First-principles data

## V2P (space group Pnma), (112) surface
r2SCAN results
work function: 4.2 eV

## Ga₂MnSi₃ (space group C2/m, no. 12)
r2SCAN results
magnetic moment: 0.0 μ_B/atom

## K₇Na₇Nb₁₂O₂₈Ta₂ (space group P3̄, no. 147)
r²SCAN+rVV10 results
density: 6.02 g cm⁻³
energy relative to the most stable decomposition products: 27 meV/atom
E_coh per atom: 5.87 eV/atom

## AsS₃Sm₄ (space group C2/m, no. 12)
r2SCAN results
V/N: 24 Å³ per atom

## BO (boron monoxide) (space group Pnnm, no. 58)
the RPA on formation and cohesion (on r²SCAN's orbitals) results
RPA energy of formation ΔEf: -2.00 eV/atom
atomisation energy per atom within the random phase approximation (RPA): 6.02 eV/atom

## Al₄Mn₃Si₄W (space group P4/mmm, no. 123)
PBEsol+DMFT at 600 K with a fixed double counting results
proportion of states on the magnetic ions at the poorer edge of the DMFT band gap, defined as 0 if the gap is absent or set by a broad band: 0.00 %

## CrNbO₅ (space group P1̄, no. 2)
r²SCAN+U+rVV10 results
maximum atomic magnetic moment μ_max: 0.87 Bohr magnetons
μ0M: 0.00 T
energy advantage of parallel spin alignment over the best alternative arrangement: -4 meV per magnetic atom

## Al₃C₆Mn₄Mo₂Ti₃ (space group Cmcm, no. 63)
r2SCAN results
G: 127 GPa
Young's modulus (Y): 301 GPa

## GeNi₂O₅Zn (space group Cmcm, no. 63)
r²SCAN+U results
maximum atomic magnetic moment μ_max: 1.67 Bohr magnetons
μ0M: 0.13 T
energy advantage of parallel spin alignment over the best alternative arrangement: -59 meV per magnetic atom

## Mn2C (space group Pnnm)
r²SCAN+rVV10 results
maximum atomic magnetic moment μ_max: 2.51 Bohr magnetons
μ0M: 1.95 T
absolute spin polarisation at the Fermi level: 13 %
energy advantage of parallel spin alignment over the best alternative arrangement: 86.9 meV per magnetic atom

## BiAuSc2O6 (space group P1)
r²SCAN+rVV10 results
E_f: -2.3 eV/atom

## IrMnPt (space group P4mm, no. 99), (111) facet
r2SCAN results
surface energy per unit area: 2.3 J/m^2

## GaO₄Pt (space group I4₁md, no. 109)
r2SCAN results
magnetic moment: 0.2 μ_B/atom

## AlMg₃Mo₆N₁₂Ni (space group P312, no. 149)
r2SCAN results
V/N: 10 Å³ per atom

## BaGa3SbO5 (space group P-1)
r2SCAN results
V/N: 16 Å³ per atom

## BeCoSi (space group P4/nmm, no. 129)
r2SCAN results
E_f: -0.1 eV/atom

## CaIrSb (space group Pnma, no. 62)
r2SCAN results
magnetic moment: 0.0 μ_B/atom

## Mn₄NbW (space group P6₃mc, no. 186), (0001) facet
r2SCAN results
surface energy per unit area: 2.7 J/m^2

## NaO₃Ru (space group Pnma, no. 62)
r2SCAN results
density: 5.38 g cm⁻³
energy relative to the most stable decomposition products: 30 meV/atom
E_coh per atom: 4.56 eV/atom

## Fe₂MoRu₃ (space group R3̄m, no. 166)
r2SCAN results
K0: 242 GPa

## Au₂InLaO₄ (space group Cmcm, no. 63)
r2SCAN results
density: 8.80 g cm⁻³
energy relative to the most stable decomposition products: 126 meV/atom
E_coh per atom: 4.78 eV/atom

## BIn₂ (space group C2, no. 5)
r2SCAN results
DOS(EF): 0.26 per eV per atom

## Ga₂S₆SiZn (space group Pna2₁, no. 33)
r²SCAN+rVV10 results
density: 3.36 g cm⁻³
energy relative to the most stable decomposition products: 28 meV/atom

## Ba2GaF7 (space group C2/c), no spin
r²SCAN+U results
V/N: 15 Å³ per atom